Simulation summary

- CaLaAg₄ [No. 44]: PBEsol elastic Debye temperature θD 186.4 K
- La₄RuCu [No. 65], using the La₄RuIr cell parameters: r2SCAN density of states N(E) averaged over approximately EF ± 0.2 eV 1.204 states/eV per atom, Drude plasma energy ħω_p averaged over directions 2.853 eV, directionally averaged resistivity–mean free path product 18.61 10⁻¹⁶ Ω m²
- RhPt₅ [No. 65]: r2SCAN lowest zone-centre optic mode frequency (negative when imaginary) 101.7 cm⁻¹
- CaAuAgGe₂ [No. 22]: PBEsol density of states N(E) averaged over approximately EF ± 0.4 eV 0.309 states/eV per atom
- ScZrTe [P4/nmm]: RPA@r2SCAN ΔEf -0.79 eV atom⁻¹
- In3AlP2N2 [Cmm2]: rev-vdW-DF2 density of states N(E) averaged over approximately EF ± 0.2 eV 0.093 states/eV per atom
- Pd₅AuIn₂ [No. 139]: r2SCAN calculated bandgap 0.00 eV
- ScInW2O8 [P-3m1]: r2SCAN electron effective mass m* 1.22 m0
- NbN [No. 160]: r2SCAN+SOC density of states N(E) averaged over approximately EF ± 0.2 eV 0.406 states/eV per atom, Fermi velocity averaged over the Fermi surface 3.453 10⁵ m/s
- Mg₄La₂AlInO₂ [No. 139]: PBEsol single-crystal elastic constant C33 180.9 GPa, single-crystal elastic constant C44 48.49 GPa, Poisson's ratio (Hill) 0.233, polycrystalline longitudinal sound velocity 5.311 km s⁻¹, polycrystalline shear wave velocity 3.135 km s⁻¹, elastic Debye temperature θD 379.9 K
- K3SeH [Pm-3m]: HSE06 calculated bandgap 3.85 eV
- RhNi3 [I4/mmm]: r2SCAN ΔEf 0.00 eV atom⁻¹